Simulation summary

1. silicon (001) (clean, 2x1 reconstruction), band of the Si-P stretch of PH2 bonded to Si (mixed with the skeletal bend at Si bonded to C, P and two Si; skeletal bend at CH bonded to three Si; one mode per cell) at the reacting site after the step PH3(g) → PH2* + H* (at the two atoms of one dimer (bare Si and bare C)), 2.4 nm² cell: r2SCAN+rVV10 (remark: the product may have lower forms; less sure, as it couples to atoms that were held) ω_harm 490 cm-1
2. OH-terminated amorphous SiO2 (4.1 OH nm⁻²), band of the antisymmetric C-H stretch of CH3 bonded to N (mixed with the antisymmetric C-H stretch of CH3 bonded to Si; the higher in wavenumber of 2 such; 2 modes per cell) at the reacting site after the step O-H* + SiMe3(NMe2) → O-SiMe2(NMe2)* + CH4, 1.5 nm² cell: rev-vdW-DF2 (remark: such values missed their lab check in r2SCAN+rVV10; one small patch, and a learned potential made the glass; the product may have lower forms) intensity-weighted ⟨ν̃_harm⟩ 3033 cm-1
3. 4H-SiC (P63mc), S on C's site next to interstitial H, 4H polytype, charge +1, Cs symmetry, local vibrational mode: the 3rd highest of 3: HSE06 at r2SCAN's lattice harmonic vibrational wavenumber 1314 cm-1
4. theta-alumina, H_i-H_i associate, charge 0, Cs symmetry, local vibrational mode: the 3rd highest of 5, a rattling of H2 mixed with its rotation, which is far from harmonic: DFT-r2SCAN harmonic vibrational wavenumber 1101 cm-1
5. (-111) facet of monoclinic HfO2 hydroxylated to 2.3 terminal and 2.3 bridging OH sites per nm², band of the bend of OH bonded to Hf (mixed with the bend of OH bonded to two Hf; the lower in wavenumber of 2 such; one mode per cell) at the reacting site after the step O-H* + HfI4 → O-HfI3* + HI, 1.3 nm² cell: rev-vdW-DF2 (remark: such values missed their lab check in r2SCAN+rVV10; the product may have lower forms) ω_harm 673 cm-1
6. wurtzite zinc oxide, Sn_Zn-S_O associate, charge +2, C3v symmetry, local vibrational mode: the 2nd highest of 2 found about its light atoms, 2-fold degenerate, in a phonon gap: PBEsol at r2SCAN's lattice (remark: its lab check passed, but had no case like this; further local modes may be missing) harmonic vibrational wavenumber 322 cm-1
7. gaseous SiO2⁺, doublet, cation of: silicon dioxide: ωB97X-D3(BJ) harmonic normal-mode frequency no. 1 of 4 counted from the lowest 203 cm-1, harmonic normal-mode frequency no. 2 of 4 counted from the lowest 229 cm-1, harmonic normal-mode frequency no. 3 of 4 counted from the lowest 830 cm-1, harmonic normal-mode frequency no. 4 of 4 counted from the lowest 1321 cm-1
8. zinc-blende gallium arsenide (F-43m), O_i, charge 0, C1 symmetry, local vibrational mode: the highest of 2, an asymmetric As-O-Ga stretch: PBEsol at r2SCAN's lattice vibrational wavenumber in the harmonic approximation using a cell with 64 sites and a single k point 789 cm-1